DFT results

compound  space group  method  result
MgPd$_2$Sb  P6$_3$/mmc  r²SCAN  occupation n_4d per Pd atom 9.5; occupied Pd 4d band centre relative to E$_F$ -3.24 eV; occupation n_5s per Sb atom 1.7; occupied Sb 5s band centre relative to E$_F$ -9.90 eV; occupation n_5p per Sb atom 3.7; occupied Sb 5p band centre relative to E$_F$ -3.83 eV
Sr$_2$ScOsO$_6$  P2$_1$/c  r²SCAN  bulk modulus B$_0$ 169 GPa